Computed values

pseudomorphic Fe overlayer on clean TiC(100) by r²SCAN+rVV10 in VASP (remark: this method missed its lab check on wetting) => binding energy per atom of the first monolayer relative to free atoms (positive = bound) 3.94 eV